Simulation summary

1. ScAl3(110) [Pm-3m]/ScGe(010) [Cmcm]: r2SCAN+rVV10 separation work 2.25 J/m^2, minimum interfacial distance 2.56 Å, contact potential difference V_CPD 1.27 eV
2. AlAs(111)A [F-43m]/GaAs(111)B [F-43m], coincidence cell 3: r2SCAN+rVV10 separation work 2.59 J/m^2, minimum distance across the interface 2.45 Å, interface dipole potential step -0.47 eV
3. YF3(010) [Pnma]/ZnS(110) [F-43m]: r2SCAN+rVV10 separation work 0.25 J/m^2, minimum interfacial distance 2.12 Å, interface dipole barrier -0.15 eV
4. C(0001) [P6_3/mmc]/Y3Ge5(010) [Fdd2]: r2SCAN+rVV10 separation work 0.43 J/m^2, minimum interfacial distance 2.89 Å, contact potential difference V_CPD 0.71 eV
5. TiAl(101) [P4/mmm]/AlN(11-20) [P6_3mc]: r2SCAN+rVV10 (remark: this method failed a lab check: work of separation) separation work 2.28 J/m^2
6. CuAlO2(01-12) [R-3m]/InGaN2(100) [Pmc2_1] [wurtzite (11-20)]: r2SCAN+rVV10 separation work 1.37 J/m^2, minimum interfacial distance 2.01 Å, interface dipole barrier -0.03 eV
7. Ta(110) bonded to NiGe(011): r2SCAN+rVV10 (remark: this method failed its lab check) ideal work of separation (W_sep) 3.62 J/m^2, W_ad (capped at 2γ_metal) 3.62 J/m^2, Young's contact angle 75 degrees
8. VP(10-10) [P6_3/mmc]/MgSiN2(100) [Pna2_1]: r2SCAN+rVV10 (remark: this method failed a lab check: work of separation) separation work 1.24 J/m^2